Calculated properties

With DFT (PBEsol), we obtain for Ni on the Au site (NiAu) in Ag1 Au2 Pd9 in No. 123 (on 1 of 4 sublattice sites) an a-axis lattice constant of 3.904 Å, a c-axis length of 11.69 Å, an average distance from the impurity site to the 12 nearest atoms of 2.717 Å and an atomic volume change ΔΩ/Ω0 of -1.540 %.
With r2SCAN meta-GGA, we obtain for Pd on the Cu site (PdCu) (site 4 of 5) in Cu10 Mg1 Sr1 in No. 47 (on 1 of 40 sublattice sites) an a-axis lattice constant of 4.043 Å, a lattice constant b of 5.008 Å, a c-axis length of 8.694 Å, an average distance from the impurity site to the 11 nearest atoms of 2.708 Å and an atomic volume change ΔΩ/Ω0 of 0.536 %.
With HSE06 hybrid DFT, we obtain for Bi substituting for S (site 2 of 3) in HgZn3S4 in Pmn21 (1 in 16) an a-axis lattice constant of 7.957 Å, a lattice constant b of 6.777 Å, a c-axis length of 6.507 Å, an average distance from the impurity site to the 4 nearest atoms of 2.691 Å and an atomic volume change ΔΩ/Ω0 of 2.922 %.
Calculations on Ca substituting for Ag in chalcopyrite AgInSe2 in I-42d (1 in 8) with r2SCAN meta-GGA yield an a-axis lattice constant of 6.206 Å, a c-axis length of 11.98 Å, an average distance from the impurity site to the 4 nearest atoms of 2.835 Å and an atomic volume change ΔΩ/Ω0 of 2.777 %.